{"compound": "hydroxylated monoclinic HfO2(-111), with 2.3 terminal OH and 2.3 bridging OH per nm²", "system": "gain peak (mostly the umbrella of CH3 bonded to In) in the infrared difference spectrum (after less before, reacting groups only, field normal to the surface, 20 cm-1 line width) of the step O-H* + InMe3 → O-InMe2* + CH4, 1.3 nm² cell", "method": "r2SCAN+rVV10", "remark": "such values missed their lab check in r2SCAN+rVV10; noisy force constants; the product may have lower forms", "harmonic vibrational wavenumber ν̃ [cm⁻¹]": 1185}